DFT results

When a chlorine–scandium defect pair (Cl_O–Sc_Zr) in monoclinic zirconium dioxide in P21/c (q = -1, S = 1/2, 3-fold coordinated O site with a mean Zr–O distance of 2.09 Å, approximate C1 symmetry) is calculated with DD-PBE0 on HSE06 geometries, the N↑ − N↓ summed over all Cl atoms is 0.01 electrons, the N↑ − N↓ summed over all O atoms is 0.29 electrons, the N↑ − N↓ summed over all Sc atoms is 0.00 electrons and the N↑ − N↓ summed over all Zr atoms is 0.70 electrons.